When the (010) face of columbite CoNb2O6 (top layer 6 O, then Co, from the bulk band edges) is calculated with r2SCAN+U, the electron affinity is 4.62 eV.
When the (20-1) face of monoclinic Cu1 O8 P2 Sr2 (C2/m, no. 12) (top layer Sr, then O) is calculated with DFT-r2SCAN, the surface energy is 0.62 J/m2.
We ran r2SCAN with HSE06 band edges on an aluminum-on-hafnium substitution in orthorhombic SrHfO3 (Pnma, no. 62) and found that its unpaired electrons (charge +2) is 1, its unpaired electrons (charge +1) is 0.00, its unpaired electrons (charge 0) is 1 and its unpaired electrons (charge -1) is 0.00.
We ran DFT-HSE06 on Y on Cs's site in Cs3Y(PO4)2 (P21) (remark: further charges may be stable) and found that its transition level above valence band (+2/+1) is 4.92 eV, its transition level below conduction band (+2/+1) is 1.34 eV, its transition level above valence band (+1/0) is 5.42 eV and its transition level below conduction band (+1/0) is 0.84 eV.
We ran DFT-HSE06 on the (100) face of monoclinic C8H16FeN4Na2O4S2 (P21/c, no. 14) (top layer H0.5O0.5 (out of HON), then 0.5 H (out of 2 H), a half-occupied layer of Na, 1.5 H (out of 2 H), H0.5O0.5N (out of HON) and H, from the bulk band edges) and found that its ionization potential is 6.12 eV.
We ran r2SCAN with HSE06 band edges on a manganese-on-yttrium substitution in monoclinic F5 Sr1 Y1 (C2/c, no. 15) and found that its transition level above valence band (-1/-2) is 9.43 eV and its transition level below conduction band (-1/-2) is 0.06 eV.
When a disordered solid solution of SrMo0.25Cr0.75O4 (I41/a, no. 88) is calculated with DFT-r2SCAN, the mixing energy is 3.4 meV/atom, the interaction parameter is 0.107 eV per shared site, the density is 4.22 g/cm³ and the volume above Vegard's law is 0.2 %.
When Bi vacancy in Ti2Ir2BiAs (Pm) (site 1a at 0.49 0 0.01) is calculated with r2SCAN with HSE06 band edges, the unpaired electrons (charge +1) is 0.00, the unpaired electrons (charge 0) is 1 and the unpaired electrons (charge -3) is 2.
We ran r2SCAN+rVV10 with HSE06 band edges on antisite nitrogen on the selenium sublattice in monoclinic La4 N2 Se3 (C2/c, no. 15) (site multiplicity 4, Wyckoff letter e, coordinates 0 0.4 0.25) and found that its transition level above valence band (+3/+1) is 0.71 eV, its transition level below conduction band (+3/+1) is 1.68 eV, its transition level above valence band (+1/-1) is 0.88 eV and its transition level below conduction band (+1/-1) is 1.50 eV.
We ran r2SCAN+rVV10 with HSE06 band edges on Zn on Te's site in ZnTe (F-43m) (in the growth that favours it most) and found that its formation energy with Fermi level in mid gap is 2.89 eV.
When a zirconium-on-bismuth substitution in trigonal Bi1 I3 (P-31m, no. 162) (equilibrated with the crystal's decomposition phases) is calculated with r2SCAN+rVV10 with HSE06 band edges, the formation energy with Fermi level at valence band top (charge +1) is -1.48 eV, the formation energy with Fermi level at valence band top (charge 0) is 0.45 eV, the formation energy with Fermi level at valence band top (charge -1) is 3.09 eV, the formation energy with Fermi level at valence band top (charge -2) is 5.85 eV and the formation energy with Fermi level at valence band top (charge -3) is 8.40 eV.
We ran DFT-HSE06 on the (010) face of triclinic Cs1 K1 Mo3 O10 (P-1, no. 2) (top layer K, then O, from the bulk band edges) and found that its ionization potential is 6.66 eV.
We ran r2SCAN with HSE06 band edges on a missing molybdenum atom in rhombohedral La6 Mo1 O12 (R-3, no. 148) (optimal growth conditions for forming the defect) and found that its formation energy with Fermi level at valence band top (charge -2) is 10.24 eV, its formation energy with Fermi level at valence band top (charge -3) is 12.08 eV and its formation energy with Fermi level at valence band top (charge -6) is 18.16 eV.
We ran r2SCAN+rVV10 on a random alloy of LaSb0.756P0.244 (Fm-3m) and found that its mixing energy is 32.3 meV/atom, its interaction parameter is 0.350 eV per shared site, its density is 6.00 g/cm³ and its volume above Vegard's law is 0.1 %.
We ran r2SCAN+rVV10 on the (010) surface of BaCaMgSbAs (Cmc21) (ending in Ba over Sb) and found that its filled surface states above valence top is 0.12 eV and its tensile surface stress averaged over directions is 0.4 N/m.
We ran r2SCAN+rVV10 with HSE06 band edges on a tellurium interstitial in rhombohedral K1 La1 Te2 (R-3m, no. 166) (remark: further charges may be stable) and found that its zero phonon line (hole capture at charge -2) is 1.90 eV, its relaxation energy (hole capture at charge -2) is 0.62 eV, its mean phonon energy (hole capture at charge -2) is 14 meV, its lower bound on the Huang Rhys factor (hole capture at charge -2) is 44.2, its classical barrier to nonradiative capture (hole capture at charge -2) is 0.67 eV and its emission peak if radiative (hole capture at charge -2) is 1.29 eV.